Calculated properties

Task: estimate the WC result for the (010) face of Ge4S2SeTe in #11 (slab thickness = 9.8 Å).
Answer: E_vac − E_VBM 4.66 eV

Task: estimate the HISS result for VPd3 in #194 (remark: doubtful: the cells may be in different spin or electronic states, so their differences needn't come from the stated change).
Answer: magnetization M 0.61 Bohr magnetons per atom

Task: estimate the DFT (r2SCAN) result for a (100) film of Zn2InAl2 (about 10 Å thick (on the ordered crystal's own axes)) (remark: doubtful).
Answer: density of states within about 0.2 eV of the Fermi energy 0.373 states/eV per atom

Q: What does MACE-MPA-0 (machine-learned potential) give for Y5ScNi2Zn4 in #12?
A: The θD from elastic constants is 284.3 K.

Task: estimate the BEEF-vdW result for Ag_Ni in Ti2Ni2Al in #127 (substitution level 1/12) (remark: doubtful: it includes the strain energy of another functional's geometry).
Answer: substitution energy 1.63 eV

Task: estimate the HISS result for the (001) surface of GdLuO3 in Pnma (11.2 Å film).
Answer: CBM depth below vacuum 1.71 eV

Task: estimate the DFT (PBEsol) result for CoNiSi2 in #4.
Answer: density of states within about 0.2 eV of the Fermi energy 0.407 states/eV per atom

Task: estimate the SevenNet-l3i5 (machine-learned potential) result for Ta3Ru2Al in #123.
Answer: Hill-averaged shear modulus GH 30.59 GPa, aggregate Young's modulus Y (VRH) 87.18 GPa, single-crystal elastic constant C11 226.5 GPa, single-crystal elastic constant C12 177.4 GPa, single-crystal elastic constant C13 184.6 GPa and single-crystal elastic constant C33 201.2 GPa

Q: What does MS-B86bl give for Ru4AuAl5 in P4/mmm?
A: The calculated band gap is 0.00 eV.

Task: estimate the DFT (r2SCAN) result for Zr3Ti2Ag in #123.
Answer: unit-cell edge length a 3.099 Å, unit-cell parameter c 12.61 Å, mass per unit volume 6.542 g/cm3, mean NN distance 3.012 Å and min. internuclear distance 2.987 Å

Q: What does DFT (PBEsol) give for Heusler ZrNi2Ga in Fm-3m?
A: The density of states within about 0.2 eV of the Fermi energy is 0.791 states/eV per atom and the avg. Fermi velocity vF is 3.226 10⁵ m/s.

Task: estimate the HSE12s result for the (11-20) face of MgYbGa4 in #187 (slab thickness = 8.7 Å).
Answer: E_vac − EF 3.97 eV

Task: estimate the DFT (PBEsol) result for Ag4Si2SeSTe4 in #8 (remark: doubtful: the gap is so narrow that the bands may be inverted).
Answer: electron band mass 0.09 m_0

Task: estimate the HSE06+D3(BJ) result for Hg_In in InSb3SeTe5 in #160 (substitution level 1/4).
Answer: density of states within about 0.4 eV of the Fermi energy 0.186 states/eV per atom

Task: estimate the LDA (VWN) result for HfZr2Pt3Al3 in #38 (remark: doubtful: the cells may differ in a second way, such as a distortion that only some of them made, so their differences needn't come from the stated change).
Answer: density of states within about 0.4 eV of the Fermi energy 0.622 states/eV per atom

Task: estimate the DFT (r2SCAN) result for neutral V_Ti in half-Heusler TiPdGe (48-atom simulation cell).
Answer: net μ_spin per cell 2 μ_B and highest spin moment of any atom 0.107 μ_B

Q: What does DFT (r2SCAN) give for LaPdPt3Al3 in #10?
A: The mass per unit volume is 10.69 g/cm3, the mean NN distance is 2.614 Å, the unit-cell edge length a is 7.402 Å, the unit cell dimension b is 4.270 Å, the unit-cell parameter c is 9.290 Å and the β angle of the conventional unit cell is 105.4 °.

Task: estimate the SOGGA11 result for BaSr3Cu2As2O2 in Pm (remark: doubtful).
Answer: electron band mass 0.92 m_0

Task: estimate the rMS-RPBEl result for neutral Se_Te (next to 1 Cd and 3 Hg) in Cd2Hg3Se2Te3 in #8 (30-atom simulation cell).
Answer: calculated energy gap between occupied and unoccupied states 0.000 eV

Q: What does HISS+SOC give for the (11-20) surface of LaAlSi2 in P-3m1 (10.4 Å film)?
A: The calculated band gap is 0.00 eV.

Q: What does DFT (PBEsol) give for the (001) surface of SrIrSi in P213 (12.9 Å film)?
A: The calculated band gap is 0.00 eV.

Task: estimate the EAM (force field) result for the (110) face of MgZrNi2 in #225 (slab thickness = 4.4 Å).
Answer: γ_surf 1.31 J m⁻²

Task: estimate the DFT (PBEsol) result for Al_Pt (next to 8 Cu and 4 Pt) in Pt5PdCu6 in #10 (substitution level 1/10).
Answer: substitution energy -1.94 eV

Q: What does DFT (PBEsol) give for TlAsSe3 in #4?
A: The unit-cell edge length a is 4.873 Å, the unit cell dimension b is 7.897 Å, the unit-cell parameter c is 7.345 Å, the mass per unit volume is 6.178 g/cm3, the mean NN distance is 2.520 Å and the β angle of the conventional unit cell is 100.9 °.